Computed values

A defect pair of a missing aluminum atom and a substitutional carbon impurity at the aluminum site (VAl–CAl) in alpha-aluminum(III) oxide (space group R-3c, No. 167) (charge 0, spin 1, about C1 symmetry, nucleus: Al with 6 O at 1.89 to 1.95 Å, part of the defect, 3.71 Å from the atom with the most spin) was studied in DD-PBE0 on HSE06 geometries (remark: the ground state is unsure), where its ²⁷Al quadrupolar coupling constant equals 3.77 MHz and its atomic spin population (Voronoi partitioning) equals 0.000 electrons.